Zr2O2STe (space group #4); LDA; cell volume per atom: 16 Å^3/atom
(10-10) NbTa2C3 surface (space group #164), film thickness 13.7 Å; PBE; WF: 4.2 eV